Calculated properties

Calculations on In3GaTeS3 (space group Pm, no. 6) with DFT (PBEsol) yield a shear modulus (Hill average) of 21.55 GPa, a Young's modulus (Hill average) of 53.54 GPa and a Poisson's ratio (Hill average) of 0.242.
With PET-OMAD-S (machine-learned potential), we obtain for Cu8Au (space group Immm, no. 71) a shear modulus (Hill average) of 48.96 GPa, a Young's modulus (Hill average) of 132.8 GPa, a highest zone-centre vibration of the computed cell of 251.5 cm⁻¹, a Poisson's ratio (Hill average) of 0.356, a longitudinal speed of sound in a polycrystal of 4.508 km/s and a transverse speed of sound in a polycrystal of 2.131 km/s.